{"compound": "CsCl-type potassium hydride", "space_group": "No. 221", "system": "+2.4% (001) biaxial strain", "method": "optPBE-vdW", "remark": "without LO-TO splitting", "highest Γ-point phonon frequency [cm^-1]": 366}
{"compound": "TiFeIrZn", "space_group": "F-43m", "method": "MACE-MPA-0 (machine-learned potential)", "G_VRH [GPa]": 68.82, "VRH-averaged elastic modulus E [GPa]": 183.6, "elastic constant C11 [GPa]": 232.2, "elastic constant C12 [GPa]": 160.1, "elastic constant C44 [GPa]": 105.9, "ν_H": 0.334}
{"compound": "Ti-Al compound Ti2Al", "space_group": "No. 140", "method": "HSE06", "DOS within ~0.2 eV of E_F [states/eV per atom]": 0.631}
{"compound": "MgPt2Si", "space_group": "I4/mmm", "system": "on the lattice of MgPt2Ga", "method": "r2SCAN", "basal-plane ρλ [10⁻¹⁶ Ω m²]": 11.67, "(ρλ)_c [10⁻¹⁶ Ω m²]": 6.220}
{"compound": "strontium zinc tungsten oxide SrZnW2O8", "space_group": "No. 82", "method": "PBEsol", "E_f [eV/atom]": -2.22}
{"compound": "Cd2GeSiAs4", "space_group": "I-4", "system": "at 6 GPa", "method": "PBEsol", "softest optical mode frequency at q = 0 (negative if unstable) [cm^-1]": 25.06}
{"compound": "Re-Al compound Re2Al", "space_group": "No. 139", "method": "LDA", "remark": "doubtful", "⟨v_F⟩ [10⁵ m/s]": 4.821}
{"compound": "ordered Ga0.5Al0.5P0.5As0.5", "space_group": "No. 160", "system": "in the InAlPAs lattice", "method": "SCAN+rVV10", "theoretical direct band gap [eV]": 0.951}
{"compound": "Li4AgBr5", "space_group": "R3m", "method": "vdW-DF-cx", "E_f [eV/atom]": -1.53}
{"compound": "Sr2Mg2HfScPt4", "space_group": "No. 21", "method": "r2SCAN", "volume per atom [A^3/atom]": 22.4}
{"compound": "AlB2N2P", "space_group": "I-4m2", "system": "+3% uniaxial strain along [001], other dimensions held", "method": "DD-RSH-CAM", "theoretical direct band gap [eV]": 2.402}
{"compound": "KTiF2BrCl", "space_group": "No. 139", "method": "r2SCAN+SOC", "DOS within ~0.4 eV of E_F [states/eV per atom]": 0.368, "highest spin moment of any atom [Bohr magnetons]": 0.955, "maximum absolute local orbital moment [Bohr magnetons]": 0.040}